DFT results

DFT (r2SCAN) gives a Zn atom (bonded to 4 O; 3.82 Å from the defect) at an O vacancy holding one H (charge -1; as H on metal; the missing O was bonded to 1 Ga and 3 Zn; nearest metals Zn at 1.8 Å, Zn at 1.9 Å, Ga at 2.3 Å, Zn at 2.4 Å and Zn at 3.3 Å) in amorphous ternary oxide containing gallium and zinc in a mole ratio of 1 to 2 (remark: not checked against measurements; a learned potential made the glass; metals trap two of the electrons, and in HSE06 such forms are almost never as stable as charge +1; includes a lasting rearrangement of the glass; without the cell's charged background, about 0.2 eV higher per unit of positive charge; with the core hole its sign may differ) a Zn 1s binding energy shift without final-state effects, relative to the Zn average in the defect-free film of 0.07 eV and an initial-state ΔBE(Zn 1s) vs. the same atom without the defect of -0.03 eV.
DFT (r2SCAN) predicts that a Zn atom (bonded to 4 O; 2.04 Å from the defect) at an O vacancy with one H 3.2 Å away (charge -1; as H on metal; the missing O was bonded to 4 Zn; the metals nearest to the vacant site are Zn at 1.5 Å, Zn at 1.6 Å, Zn at 2.0 Å, Zn at 2.7 Å and Zn at 3.2 Å) in amorphous ternary oxide containing indium and zinc in a mole ratio of 1 to 3 (remark: not checked against measurements; a learned potential made the glass; it may ionize in a larger cell; metals trap two of the electrons, and in HSE06 such forms are almost never as stable as charge +1; without the cell's charged background, about 0.2 eV higher per unit of positive charge; with the core hole its sign may differ) has a Zn 1s binding energy shift without final-state effects, relative to the Zn average in the defect-free film of -0.30 eV and an initial-state ΔBE(Zn 1s) vs. the same atom without the defect of -0.08 eV.